Within r2SCAN+rVV10 with independent particles and HSE06's gap, monoclinic InSn2Cl5 (P2_1/c) is found to have a high-frequency dielectric constant ε∞ in the independent-particle approximation of 5.01, an Abbe number Vd of 13.4, a polarization-dependent absorption edge shift of 0.24 eV and an absorption coefficient at 589 nm of 0.00 per μm.
hexagonal HgIn2Se2 (P-6m2) was studied in r2SCAN+rVV10 with independent particles and HSE06's gap, where its high-frequency dielectric constant ε∞ in the independent-particle approximation equals 7.75, its polarization-dependent absorption edge shift equals 1.20 eV, its theoretical maximum solar cell efficiency for a film 500 nm thick equals 28.4 % and its absorption coefficient at 589 nm equals 2.79 per μm.